Hg5CdS4Se2 [P1] | HISS+SOC (remark: doubtful: it includes the strain energy of another functional's geometry) | energy of mixing from Hg3S2Se and Cd3S2Se in the C2 structure: 2.615 meV/atom